Simulation summary

formula & case & theory & remark & log10 of the net rate per site in s⁻¹ at 150 °C, for this reaction in the absence of competing ones & log10 of the net rate per site in s⁻¹ at 250 °C, for this reaction in the absence of competing ones & log10 of the net rate per site in s⁻¹ at 350 °C, for this reaction in the absence of competing ones \\
\hline
a-Al$_2$O$_3$ (7.2 OH/nm²) & reaction Mo(CO)6 → Mo(CO)5* + CO at a full inhibitor layer of 1,2,4-triazole (bound by triazole + OH* → C2H2N3* + H2O; 2.7 per nm²), less one molecule per cell,, 1.11 nm² slab cell, gas phase at 10 Pa & transition-state theory on r²SCAN+rVV10 & not checked against measurements; one patch of a glass that a learned potential made; the slab has a lower form; with estimated vibrations & -8.2 & -6.7 & -5.7 \\